Computed values

Q: What does LAK + Landauer transport give for W at the (11-24)[1-100] symmetric tilt grain boundary in hcp Ru (substituting for Ru, 1.55 solute atoms per nm²) (remark: the same calculation in r2SCAN missed its lab check on pure metals' clean boundaries; may not be converged)?
A: The specific resistance added to the clean boundary's is 0.001 fΩ m², the specific resistance is 0.750 fΩ m², the mean electron reflection probability is 57.0 % and the Landauer conductance per area is 0.7599 ×10¹⁵ S/m².